ordered In₀.₂₅Al₀.₇₅P [P4̄3m, cubic], zinc at an interstitial site, chemically ordered alloy
functional: DD-RSH-CAM
remark: this charge state isn't settled
distance from the Zn atom to its nearest neighbour, P (charge +2): 2.37 Å
distance from the Zn atom to its nearest neighbour, P (charge +1): 2.39 Å
distance from the Zn atom to its nearest neighbour, Al (charge 0): 2.55 Å